## glassy O0.4545Si0.3636N0.1818, carbon incorporated on the oxygen site
HSE results
remark: this method missed its lab check in oxides; a learned potential made the glass; HSE06 spreads holes too much in silica
standard deviation over sites of the vertical level above valence band (charge +2 to +1): 0.50 eV
standard deviation over sites of the vertical level above valence band (charge +1 to 0): 0.74 eV
standard deviation over sites of the vertical level above valence band (charge 0 to -1): 0.47 eV
standard deviation over sites of the vertical level above valence band (charge -1 to 0): 0.82 eV
standard deviation over sites of the vertical level above valence band (charge -2 to -1): 0.58 eV

## glassy As27Ge22Te51
r2SCAN+rVV10 results
remark: a learned potential made the glass; this method failed its lab check; its conductivities tend to be low
Allen-Feldman thermal conductivity (600 K): 0.140 W/(m K)

## glassy Nb0.63Ti0.37O2.315
r2SCAN+rVV10 results
remark: a learned potential made the glass; this method failed its lab check; its conductivities tend to be low
Allen-Feldman thermal conductivity (600 K): 1.08 W/(m K)

## glassy As28Ge17Se55
r2SCAN+rVV10 results
remark: a learned potential made the glass
harmonic heat capacity (500 K): 0.318 J/(g K)
harmonic heat capacity (600 K): 0.320 J/(g K)

## amorphous Si80B20 oxynitride with 30% N
r2SCAN+rVV10 results
remark: a learned potential made the glass
mean Born charge (B): 2.10 e
mean Born charge (N): -2.02 e
mean Born charge (O): -1.72 e
mean Born charge (Si): 3.21 e

## glassy O7Si93 (2.329 g/cc)
r2SCAN+rVV10 results
remark: a learned potential made the glass
Cahill-Pohl minimum thermal conductivity at 300 K: 1.0 W/(m K)
Cahill-Pohl minimum thermal conductivity at high temperature: 1.3 W/(m K)
longitudinal speed of sound: 7.60 km/s
transverse speed of sound: 4.43 km/s

## amorphous Ta78Y22 oxide
r2SCAN+rVV10 results
remark: a learned potential made the glass
Cahill-Pohl minimum thermal conductivity at 300 K: 0.83 W/(m K)
Cahill-Pohl minimum thermal conductivity at high temperature: 0.91 W/(m K)
longitudinal speed of sound: 4.40 km/s
transverse speed of sound: 2.33 km/s

## amorphous Nb58La42 oxide
r²SCAN results
remark: a learned potential made the glass
static dielectric constant: 22.620